[DFT-LDA] TiNbCr4 (F-43m): formation enthalpy = -0.09 eV/atom
[PET-MAD-S 1.6 (machine-learned potential)] Zr6MoSn (Pm-3): formation enthalpy = -0.17 eV/atom